First-principles data

Crystal & Method & Remark & Log10 of the desorption rate constant in s⁻¹ (200 °C) & Log10 of the desorption rate constant in s⁻¹ (300 °C) & Log10 of the desorption rate constant in s⁻¹ (400 °C) \\
\hline
Rh(111) with adsorbed CH3C(O)NCH2 & detailed balance with unit sticking on optB88-vdW//rev-vdW-DF2 & the same calculation in rev-vdW-DF2 missed its lab check on binding energies & -6.0 & -1.7 & 1.4 \\
Mo(321) with adsorbed CH3CHCHCCH & detailed balance with unit sticking on optB88-vdW//rev-vdW-DF2 & the same calculation in rev-vdW-DF2 missed its lab check on binding energies & -26.7 & -18.6 & -12.9 \\
SiH2Cl2(ads) on Ti5Si3(0001) with Si/Ti termination & detailed balance with unit sticking on r2SCAN+rVV10//rev-vdW-DF2 & the same calculation in rev-vdW-DF2 missed its lab check on binding energies; run without spin, with rev-vdW-DF2's change with spin added; the program warned about an electronic state; some starts fell apart, so it may be short-lived & -12.4 & -7.3 & -3.7 \\
CuCl adsorbed on Cu(111) & detailed balance with unit sticking on rev-vdW-DF2 & this method missed its lab check on binding energies & -9.6 & -5.2 & -2.2 \\
CH3CH2CH3 on Si-terminated TaSi2(10-12) & detailed balance with unit sticking on optB88-vdW//rev-vdW-DF2 & the same calculation in rev-vdW-DF2 missed its lab check on binding energies & 11.0 & 11.6 & 11.9 \\
CH3OH(ads) on nitrogen-terminated ε-TaN(10-11) & detailed balance with unit sticking on rev-vdW-DF2 & this method missed its lab check on binding energies & 1.3 & 3.8 & 5.6 \\
MoOCl3 adsorbed on Mo/Si-terminated tetragonal MoSi2(110) & detailed balance with unit sticking on rev-vdW-DF2 & this method missed its lab check on binding energies & -28.9 & -20.5 & -14.6 \\
CH3OH on a NiSi(010) surface terminated by both Ni and Si atoms (indexed with b < a < c) & detailed balance with unit sticking on optB88-vdW//rev-vdW-DF2 & the same calculation in rev-vdW-DF2 missed its lab check on binding energies & 7.6 & 9.1 & 10.1 \\